| Compound | Symmetry | Method | Bulk modulus [GPa] |
|---|---|---|---|
| ScAgSe2 | P-3m1 | PBEsol | 76 |
| HfThBr₈ | I-4m2 | CAM-B3LYP+SOC | 32 |
| AgCuCdSiTe$_4$ | No. 82 | PBEsol | 52 |
| BaCaLi$_2$P$_2$ | No. 164 | PET-MAD-S 1.6 (machine-learned potential) | 46 |
| CaPdSi | No. 129 | MACE-MPA-0 (machine-learned potential) | 70 |
| CuAlI$_4$ | No. 82 | HSE06 | 6 |
| Na$_3$TaSeS$_3$ | No. 8 | PBEsol | 23 |
| Sc$_6$Zn$_2$CO | No. 225 | PBEsol | 104 |
| PdAu$_2$Zn | No. 119 | MACE-MPA-0 (machine-learned potential) | 129 |
| W4MoAl | P4/mmm | PBEsol | 257 |
| NbIrCo | No. 194 | HSE06 | 300 |
| Ca$_2$Hg$_2$SiGe | No. 187 | r²SCAN | 53 |